CsClF₆ (space group R3̄m) by HSE (remark: doubtful: two programs disagree under PBEsol) => c-axis lattice parameter 15.48 angstrom
GdNi₂P₂ (space group I4/mmm), +0.8% uniaxial strain along [100] by GGA-PBEsol => c-axis lattice parameter 9.293 angstrom, density 8.062 g/cc, mean nearest-neighbour (NN) spacing 2.394 angstrom, smallest first-neighbour distance of nickel 2.251 angstrom, d_max from Ni to its first coordination shell 2.263 angstrom, average lateral strain -0.194 %
Li₃O₂ (space group R3̄m) by GGA-PBEsol (remark: doubtful) => c-axis lattice parameter 6.396 angstrom
Fe₃InCd₂ (space group P4/mmm) by GGA-PBEsol (remark: doubtful) => c-axis lattice parameter 11.86 angstrom